{"formula": "α-cristobalite SiO2(101) slab bearing 4.9 single silanols (≡Si-OH) per square nanometer of surface", "case": "band of the O-C stretch of CH3 bonded to O (2 modes per cell) at the reacting site after the step O-H* + SiPh(OMe)3 → O-SiPh(OMe)2* + MeOH, simulation cell of 1.6 nm²", "xc": "GGA-PBEsol", "remark": "another conformer than in r2SCAN+rVV10; the product may have lower forms", "mean length of the stretching bonds [Å]": 1.433}